{"formula": "monoclinic Y4CuTe2Se", "sg": "P2/m", "xc": "r2SCAN+rVV10", "σ_abs/V for a small spherical nanoparticle in water at λ = 400–700 nm [μm²/μm³]": 17, "σ_abs/V for a small spherical nanoparticle in water at λ = 700–1350 nm [μm²/μm³]": 13}
{"formula": "cubic Ca2PdAg", "sg": "Fm-3m", "xc": "r2SCAN meta-GGA", "σ_abs/V for a small spherical nanoparticle in water at λ = 400–700 nm [μm²/μm³]": 41, "σ_abs/V for a small spherical nanoparticle in water at λ = 700–1350 nm [μm²/μm³]": 4.6}